NbP3Ta2 (P-6) was studied in PBE, where its calculated E_gap equals 0.00 eV. A sheet of Ge2SSe (+4% uniaxial strain along a shortest lattice vector) was studied in LDA (remark: without LO-TO splitting), where its highest-frequency Γ mode without LO–TO splitting equals 315 cm^-1. B6P (R-3m) was studied in HSE06, where its calculated E_gap equals 3.22 eV. Experimentally, it has a band gap of 3.3 eV (boron carbide type, 300 K, indirect, E perpendicular to c, optical absorption). Mo2N5W3 (Amm2) (-0.8% (100) biaxial strain) was studied in PET-OMat-S (machine-learned potential), where its cell volume per atom equals 10.2 Å³ per atom.